Calculated properties

At the r²SCAN+rVV10 level, In2Se (indium(I) selenide) [P-3m1] shows a magnetization M of 0.0 Bohr magnetons per atom.
At the PBE0 level, Ba2SiO3(CN2) [P-62m] shows an optical permittivity ε_opt of 2.75, a min ω_opt(Γ) of 48 1/cm and a highest zone-centre phonon wavenumber with the longitudinal-optical (LO) correction of 2193 1/cm.
According to derived from AMSET without the carriers' screening of phonons (r²SCAN's bands fitted to HSE06's, with spin-orbit coupling), and from the phonons' Boltzmann equation (r²SCAN), YPtSb (yttrium platinum antimonide) [F-43m] (temperature: 300) has a p-type zT_max at 900 K with κ_lat extrapolated from 300 K of 1.83.
At the r2SCAN level, Mo8Si15 [I4/mmm] shows a cell volume per atom of 13 Å^3/atom.
At the r2SCAN level, Y2InN [Cmcm] shows a mass density of 6.21 g cm⁻³, a decomposition energy (negative if stable) of 76 meV per atom, an E_coh of 5.08 eV atom⁻¹ and a D(E_F) of 0.31 per eV per atom.
According to r²SCAN+D3, Sr2ZnTaO6 [R-3] has a mass density of 6.91 g cm⁻³, a decomposition energy (negative if stable) of 65 meV per atom and a D(E_F) of 0.31 per eV per atom.
According to r2SCAN, Ba2BiZnO6 [Fm-3m] has a magnetization M of 0.1 Bohr magnetons per atom.
According to r²SCAN+rVV10, WTe2 (tungsten telluride) [Pnma] has a magnetization M of 0.0 Bohr magnetons per atom.
According to r2SCAN, a (111)-oriented Li3InP2 surface [I-42d] (remark: may be polar) has a surface energy per unit area of 0.7 J/m².
According to r2SCAN, Ge4TeO11 [P-1] has a bulk modulus B_0 of 200 GPa.
According to r2SCAN, Mg2GaAlO5 [Ima2] has an optical permittivity ε_opt of 3.25, a min ω_opt(Γ) of -167 1/cm and a highest zone-centre phonon wavenumber with the longitudinal-optical (LO) correction of 822 1/cm.
According to r2SCAN, Ca2YNi [Cmcm] has a formation energy of -0.2 eV atom⁻¹.
According to r2SCAN, Na4Pd2O [I4/mmm] (spin-orbit: if heavy) has a phonon-limited resistivity at 300 K along the most conductive direction (r2SCAN, with any spin-orbit correction) of 6.09 micro-ohm cm, a ratio of worst-direction to best-direction resistivity in r2SCAN, after any SOC correction of 4.56, a r2SCAN Ziman electron-phonon resistivity at 77 K, SOC-corrected where applicable of 1.57 micro-ohm cm, a phonon-limited TCR at 300 K (r2SCAN, including any SOC correction) of 0.353 % per K, a Drude transport lifetime τ_tr at T = 300 K of 25.4 fs and a plasma energy ħω_p (r2SCAN) of 4.84 eV.
At the r2SCAN level, a (11-1)-oriented Sr3La4O9 surface [Cc] shows a surface energy per unit area of 0.9 J/m².
At the r2SCAN level, Nb5SiBi2 [I4/mcm] shows a cell volume per atom of 19 Å^3/atom.
According to r²SCAN, from the Fermi surface, TiAg2 [P-3m1] has a mean intraband plasma frequency at the r2SCAN level of 5.00 eV.
At the r²SCAN+rVV10 level, a (12-1)-oriented SrAs2 surface [P21/c] (remark: may be polar) shows a surface energy per unit area of 0.7 J/m².
At the r²SCAN+U level, CuNbO3F [P-1] (remark: without scattering by spins) shows an a-axis lattice thermal conductivity κ_lat at 300 K (r2SCAN+U, phonon BTE) of 6.91 W/mK, a b-axis κ_L at 300 K from the phonon BTE with r2SCAN+U of 4.84 W/mK, a r²SCAN+U Boltzmann transport lattice thermal conductivity κ_lat along [001] at 300 K of 7.94 W/mK, a phonon thermal conductivity κ_ph in the direction where it is highest, from the Boltzmann equation with r2SCAN+U at 300 K of 8.41 W/mK and a directionally averaged isotopically pure lattice thermal conductivity κ_lat at 300 K from the Boltzmann transport equation with r²SCAN+U of 6.63 W/mK.
According to HSE06, Sn13O24 [P42/m] has a calculated minimum direct band gap of 1.51 eV.
At the r2SCAN level, SrY2B15H2 [I4/mmm] shows a calculated electronic band gap of 0.0 eV.
According to r2SCAN, the (10-10) surface of TaFe2Ru9Ga6 [P-31m] has a workfunction of 4.7 eV.
According to PET-MAD, in a cluster expansion on structures that the potential relaxed and DFT didn't, MgZnGe2As4 [I-4] (pair: Mg Zn) has an antisite concentration at 1000 K from a cluster expansion fitted to a machine-learned potential of 50 % and an ordering energy ΔE_ord (CE trained on ML potential energies) of -5 meV per atom.
At the r2SCAN level, a (110)-oriented La3VO7 surface [Cm] (remark: may be polar) shows a surface energy per unit area of 0.9 J/m².
At the r2SCAN level, a (10-10)-oriented ScW4C5 surface [P63/mmc] shows a workfunction of 4.6 eV.
According to r2SCAN, K2Al4SnTe8 [P4] has a cell volume per atom of 33 Å^3/atom.
At the r²SCAN+rVV10 level, a (0001)-oriented WBSe3 surface [P-3m1] shows a surface energy per unit area of 0.2 J/m².
At the r2SCAN level, CsTi2SbO6 [P-1] shows a cell volume per atom of 18 Å^3/atom.
According to r²SCAN+D4, TaVO5 [Pnma] has a mass density of 4.52 g cm⁻³ and a decomposition energy (negative if stable) of -25 meV per atom.
At the r2SCAN level, a (001)-oriented TaAs4O8F surface [P4mm] (remark: may be polar) shows a surface energy per unit area of 0.4 J/m².
At the r2SCAN level, a (10-10)-oriented TiNbN2 surface [P63/mmc] shows a workfunction of 3.4 eV.
According to G0W0 from r²SCAN, HgTiO3 [R3c] has a calculated E_g,dir − E_g (G0W0, no excitonic effects) of 0.00 eV.
According to r²SCAN's bands fitted to HSE06's (with spin-orbit coupling), Zn2Sb3As [P41] (temperature: 900, bands: hse06, carriers: electrons, doping: 19) has an E_g of the adopted band structure in HSE06 with spin-orbit interaction of 0.73 eV.